First-principles data

H-terminated Si(111) (one H per top Si atom) with 1.7 HF per nm² adsorbed, removal of one surface atom as SiF2(g), 1.15 nm² cell | RPBE//r²SCAN+rVV10 (remark: not checked against measurements; a rebuilt layer, which a real surface needn't reach; an upper bound) | ΔE_rem (minimum over sites found, any ligands supplied by the surface): 1.18 eV